DFT results

Crystal & Space group & Case & Functional & Result \\
\hline
niobium gallium carbide MAX phase & - & - & AM05 & DOS within ~0.2 eV of E$_{F}$ 0.436 states/eV per atom \\
Hf$_{3}$Ni$_{4}$ & I4/mmm, no. 139 & - & AM05 & DOS within ~0.2 eV of E$_{F}$ 0.937 states/eV per atom \\
Y$_{3}$RhAgPdGa$_{3}$ & P$\bar{6}$, no. 174 & - & hybrid DFT (HSE06) & DOS within ~0.2 eV of E$_{F}$ 0.644 states/eV per atom \\
Nb2Fe3Al & P4/mmm & - & MGGAC & DOS within ~0.2 eV of E$_{F}$ 0.452 states/eV per atom; spin polarization P close to the Fermi level 47.12 %; maximum atom-resolved spin moment 1.721 μB \\
Ca2CuGe2 & C2/m & +1% uniaxial strain along [100] & DFT (PBEsol) & DOS within ~0.2 eV of E$_{F}$ 0.320 states/eV per atom; strain energy per atom 0.524 meV atom⁻¹; uniaxial stress σ (positive in tension) 0.944 GPa \\
Ta$_{2}$CoCuAl$_{4}$ & R$\bar{3}$m, no. 166 & - & DFT (r2SCAN) & DOS within ~0.2 eV of E$_{F}$ 0.619 states/eV per atom \\
MnAgIn2Te4 & I-42m & -1.5% biaxial strain in the (001) plane & DFT (LDA) & DOS within ~0.2 eV of E$_{F}$ 0.359 states/eV per atom; spin polarization P close to the Fermi level -73.08 %; maximum atom-resolved spin moment 4.272 μB \\
Ni$_{2}$PdSn & Ama2, no. 40 & 4 GPa & MS0 & DOS within ~0.2 eV of E$_{F}$ 0.575 states/eV per atom \\
Nb$_{5}$Ta & P$\bar{6}$2m, no. 189 & same cell size and shape as Hf$_{5}$Ta & LDA (VWN) & DOS within ~0.2 eV of E$_{F}$ 1.840 states/eV per atom \\
ZnAsP & R3m, no. 160 & - & DFT (LDA) & DOS within ~0.2 eV of E$_{F}$ 0.301 states/eV per atom; average Fermi velocity 10.04 10⁵ m/s \\
Pd$_{2}$Al & P6$_{3}$/mmc, no. 194 & - & DFT (LDA) & DOS within ~0.2 eV of E$_{F}$ 0.282 states/eV per atom \\
La$_{3}$NiN$_{3}$ & P4/mmm, no. 123 & - & DFT (r2SCAN) & DOS within ~0.2 eV of E$_{F}$ 0.357 states/eV per atom; G$_{Hill}$ 55.91 GPa; modulus of elasticity (Hill average) 146.1 GPa; C$_{11}$ 208.2 GPa; C$_{12}$ 78.55 GPa; C$_{13}$ 73.00 GPa \\